1. Al on Ga's site with added F near the interface of amorphous SiO2 on amorphous InGaZnO4 (model 2), 2.3 Å from interface 1 on the amorphous InGaZnO4 side: HISS (remark: one site in one model; includes a wider rearrangement of the stack; its depth differs with its charge; the same calculation in HSE06 missed its lab check) +2/+1 CTL referenced to the VBM of amorphous InGaZnO4 1.50 eV